Simulation summary

- Lu2NiZnO6 (C2/m): hybrid DFT (HSE06) theoretical direct band gap 2.766 eV
- CdPb4S4Se (R3m), +2.25% uniaxial strain along [11-20]: hybrid DFT (HSE06) theoretical direct band gap 1.023 eV
- TlGaSeTe (R3m): PET-OMAD-S+D3(BJ) (machine-learned potential) atomic volume 28.0 Å³/atom
- monoclinic ordered LaZn₁.₅Cd₂.₅ (C2): DFT (r2SCAN) theoretical energy gap 0.00 eV
- orthorhombic Ca₃ScNSb₂ (Immm): MACE-MPA-0 (machine-learned potential) atomic volume 24.5 Å³/atom
- rhombohedral Ga₄B₃N₇ (R3): DFT-PBEsol conduction-band effective mass 0.54 m0
- monoclinic Rh₆PdCu (C2/m): hybrid DFT (HSE06) theoretical energy gap 0.00 eV
- monoclinic C₈H₄I₂O₂ (C2/c): rVV10 conduction-band effective mass 1.27 m0